DFT results

gas-phase ion-pair formation e⁻ + BMe2(NH3) → BMe(NH3)⁺ + CH3⁻ + e⁻; B2GP-PLYP-D3(BJ)//ωB97X-D3(BJ) (remark: not checked against measurements); minimum energy thermochemically required for the reaction at 0 K: 9.41 eV
W(CO)<sub>4</sub>(N<sub>2</sub>)⁻ + CO⁺ ion-pair channel of gas-phase W(CO)<sub>5</sub>(N<sub>2</sub>) under electron impact; ωB97M-V//ωB97X-D3(BJ) (remark: not checked against measurements); minimum energy thermochemically required for the reaction at 0 K: 14.17 eV
gas-phase dissociative ionization e⁻ + Mo(CO)3(CNMe) → Mo(CO)2(CNMe)⁺ + CO + 2 e⁻, CNMe: methyl isocyanide; B2GP-PLYP-D3(BJ)//ωB97X-D3(BJ) (remark: not checked against measurements; a ground state's spin is unsure); minimum energy thermochemically required for the reaction at 0 K: 9.00 eV
EI fragmentation Ga(CF<sub>3</sub>)<sub>2</sub> + e⁻ → [CF<sub>3</sub>]⁺ + Ga(CF<sub>3</sub>) + 2e⁻ (gas phase); r²SCAN-D4//ωB97X-D3(BJ) (remark: not checked against measurements); minimum energy thermochemically required for the reaction at 0 K: 10.33 eV
formation of rearranged Ta(SH)<sub>2</sub>⁺ from Ta(SH)<sub>3</sub> by electron impact in the gas phase (other products: SH + 2e⁻); ωB97M-V//ωB97X-D3(BJ) (remark: not checked against measurements; a ground state's spin is unsure; the neutral has a lower form); minimum energy thermochemically required for the reaction at 0 K: 10.23 eV
gas-phase EI fragmentation TaOCl + e⁻ → [TaO]⁺ + Cl + 2e⁻; PBE0-D3(BJ)//ωB97X-D3(BJ) (remark: not checked against measurements; a ground state's spin is unsure; lacks the spin-orbit correction); minimum energy thermochemically required for the reaction at 0 K: 12.41 eV
Cl⁻ + FeCl(CO)<sub>3</sub>⁺ ion-pair channel of gas-phase FeCl<sub>2</sub>(CO)<sub>3</sub> under electron impact; ωB97M-V//ωB97X-D3(BJ) (remark: not checked against measurements; a ground state's spin is unsure); minimum energy thermochemically required for the reaction at 0 K: 6.96 eV
gas-phase electron-impact dissociative ionization AlCl(NH2)2 + e⁻ → Cl⁺ + Al(NH2)2 + 2e⁻; PBE0-D3(BJ)//ωB97X-D3(BJ) (remark: not checked against measurements); minimum energy thermochemically required for the reaction at 0 K: 18.09 eV
the gas-phase dissociative ionization e⁻ + HfH2F2 → HfH2F⁺ + F + 2 e⁻; PBE0-D3(BJ)//ωB97X-D3(BJ) (remark: not checked against measurements); minimum energy thermochemically required for the reaction at 0 K: 14.55 eV
Rh(SiH<sub>3</sub>)⁻ + CO⁺ ion-pair channel of gas-phase Rh(SiH<sub>3</sub>)(CO) under electron impact; ωB97M-V//ωB97X-D3(BJ) (remark: not checked against measurements); minimum energy thermochemically required for the reaction at 0 K: 14.75 eV
gas-phase dissociative ionization e⁻ + C2HF3 → CHF=CF⁺ + F + 2 e⁻, parent molecule: trifluoroethylene; B2GP-PLYP-D3(BJ)//ωB97X-D3(BJ) (remark: this method's mean absolute error is over its lab check's limit; a ground state's spin is unsure); minimum energy thermochemically required for the reaction at 0 K: 15.20 eV
gas-phase ion-pair formation e⁻ + AlMe2(OCH2CF3) → AlMe(OCH2CF3)⁺ (rearranged) + CH3⁻ + e⁻; B2GP-PLYP-D3(BJ)//ωB97X-D3(BJ) (remark: not checked against measurements); minimum energy thermochemically required for the reaction at 0 K: 9.59 eV
the gas-phase dissociative electron attachment e⁻ + TiCl3(NH3) → TiCl3⁻ + NH3; r²SCAN-D4//ωB97X-D3(BJ) (remark: not checked against measurements); minimum energy thermochemically required for the reaction at 0 K: -0.67 eV
the gas-phase dissociative electron attachment e⁻ + Ta(NtBu)F3 → Ta(NtBu)F2 + F⁻; PBE0-D3(BJ)//ωB97X-D3(BJ) (remark: not checked against measurements); minimum energy thermochemically required for the reaction at 0 K: 3.15 eV
dissociation of an isolated CH<sub>2</sub>F<sub>2</sub> molecule into CH<sub>2</sub>F and F⁻ upon capture of a free electron; ωB97M-V//ωB97X-D3(BJ) (remark: not checked against measurements); minimum energy thermochemically required for the reaction at 0 K: 1.76 eV
gas-phase dissociative ionization e⁻ + SnCpMe3 → SnMe3⁺ + Cp + 2 e⁻; B2GP-PLYP-D3(BJ)//ωB97X-D3(BJ) (remark: not checked against measurements); minimum energy thermochemically required for the reaction at 0 K: 8.85 eV
gas-phase dissociative electron attachment e⁻ + GeMe3Cl → GeMe2Cl + CH3⁻; r²SCAN-D4//ωB97X-D3(BJ) (remark: not checked against measurements); minimum energy thermochemically required for the reaction at 0 K: 3.26 eV
the gas-phase dissociative ionization e⁻ + GaH(AsH3) → GaH⁺ + AsH3 + 2 e⁻; CCSD(T)//ωB97X-D3(BJ) (remark: not checked against measurements); minimum energy thermochemically required for the reaction at 0 K: 8.63 eV
the gas-phase dissociative electron attachment e⁻ + Al(vinyl)Cl → Al(vinyl)⁻ + Cl; ωB97M-V//ωB97X-D3(BJ) (remark: not checked against measurements); minimum energy thermochemically required for the reaction at 0 K: 3.47 eV
electron-attachment-induced fragmentation of vapor-phase RuOF into RuF⁻ and neutral O; ωB97M-V//ωB97X-D3(BJ) (remark: not checked against measurements; a ground state's spin is unsure); minimum energy thermochemically required for the reaction at 0 K: 3.77 eV
gas-phase dissociative ionization e⁻ + InMe(NHMe) → In(NHMe)⁺ + CH3 + 2 e⁻; PBE0-D3(BJ)//ωB97X-D3(BJ) (remark: not checked against measurements); minimum energy thermochemically required for the reaction at 0 K: 7.99 eV
gas-phase dissociative ionization e⁻ + SiCl(NMe2)2 → SiCl(NMe2) + NMe2⁺ + 2 e⁻; PBE0-D3(BJ)//ωB97X-D3(BJ) (remark: not checked against measurements; a ground state's spin is unsure; the ion is taken intact, though it has a lower isomer); minimum energy thermochemically required for the reaction at 0 K: 10.66 eV
gas-phase dissociative electron attachment e⁻ + BCl(NMe2)2 → B(NMe2)2 + Cl⁻; ωB97M-V//ωB97X-D3(BJ) (remark: not checked against measurements); minimum energy thermochemically required for the reaction at 0 K: 1.74 eV
gas-phase DEA channel HfF(OH)<sub>3</sub> + e⁻ → HfF(OH)<sub>2</sub> + OH⁻; ωB97M-V//ωB97X-D3(BJ) (remark: not checked against measurements); minimum energy thermochemically required for the reaction at 0 K: 4.01 eV